Computed values

* bare Cu(111), bis(ethylcyclopentadienyl)ruthenium adsorbed on a full inhibitor layer of butyltrihydroxysilane (bound by Si(nBu)(OH)3 → SiC4H11O3* + ½ H2; 5.4 per nm²), 1.48 nm² cell, gas at 10 Pa: transition-state theory on rev-vdW-DF2//r2SCAN+rVV10 (remark: not checked against measurements; the reference layer relaxed to a lower form; with estimated vibrations) log10 θeq of the intact molecule at 250 °C, neglecting reactions -10.9
* clean TiN(100), tricarbonyl(trimethylenemethane)ruthenium adsorbed on a full inhibitor layer of iodoethane (bound by EtI → C2H5* + I*; 1.7 per nm²), less one molecule per cell,, 1.78 nm² surface unit cell, gas-phase pressure of 10 Pa: transition-state theory on optB88-vdW//r2SCAN+rVV10 (remark: not checked against measurements; a better pose may have been missed; its electronic state is in doubt; with estimated vibrations) log10 θeq of the intact molecule at 250 °C, neglecting reactions -4.0
* bare W(110) slab, tris(cyclopentadienyl)lanthanum adsorbed on a full inhibitor layer of aniline (bound by aniline → C6H6N* + ½ H2; 2.7 per nm²), 1.48 nm² surface unit cell, gas-phase pressure of 10 Pa: transition-state theory on r2SCAN+rVV10 (remark: not checked against measurements; with estimated vibrations) log10 θeq of the intact molecule at 250 °C, neglecting reactions -2.1
* bare Ru(0001), Si(NCO)4 adsorbed on a full inhibitor layer of (dimethylamino)trimethylsilane (bound by SiMe3(NMe2) → SiC5H14N* + ½ H2; 1.9 per nm²), less one molecule per cell,, 1.57 nm² cell, gas at 10 Pa: transition-state theory on rev-vdW-DF2//r2SCAN+rVV10 (remark: not checked against measurements; with estimated vibrations) log10 θeq of the intact molecule at 250 °C, neglecting reactions 0.0
* OH/H-terminated Si(100)-(2×1) (one of each per dimer, all OH on the same side of the dimer row), tetrakis(ethylmethylamido)hafnium adsorbed, 1.18 nm² surface unit cell, gas-phase pressure of 10 Pa: transition-state theory on HSE06-D3(BJ)//r2SCAN+rVV10 (remark: not checked against measurements; crowded by its periodic images) log10 θeq of the intact molecule at 250 °C, neglecting reactions -6.4
* a-SiO2 with an OH site density of 4.1 sites/nm², tetrakis(dimethylamido)hafnium adsorbed on a full inhibitor layer of octylphosphonic acid (bound by OctPO3H2 + OH* → PC8H18O3* + H2O; 4.1 per nm²), 1.45 nm² surface unit cell, gas-phase pressure of 10 Pa: transition-state theory on HSE06-D3(BJ)//r2SCAN+rVV10 (remark: not checked against measurements; one patch of a glass that a learned potential made; the slab has a lower form; with estimated vibrations) log10 θeq of the intact molecule at 250 °C, neglecting reactions -9.0
* hydroxylated wurtzite ZnO(0001), with 5.6 bridging OH per nm², MoO2Cl2 adsorbed on a full inhibitor layer of (dimethylamino)trimethylsilane (bound by SiMe3(NMe2) + H* → SiC3H9* + C2H7N; 2.8 per nm²), less one molecule per cell,, 1.44 nm² cell, gas at 10 Pa: transition-state theory on r2SCAN+rVV10 (remark: not checked against measurements; the polar slab has an unscreened field; with estimated vibrations) log10 θeq of the intact molecule at 400 °C, neglecting reactions 0.0
* a-Al2O3 with an OH site density of 7.2 sites/nm², isopropoxodimethylaluminium adsorbed on a full inhibitor layer of (dimethylamino)trimethylsilane (bound by SiMe3(NMe2) + H* → SiC3H9* + C2H7N; 2.7 per nm²), 1.11 nm² surface unit cell, gas-phase pressure of 10 Pa: transition-state theory on optB88-vdW//r2SCAN+rVV10 (remark: not checked against measurements; one patch of a glass that a learned potential made; the slab has a lower form; with estimated vibrations) log10 θeq of the intact molecule at 250 °C, neglecting reactions -4.6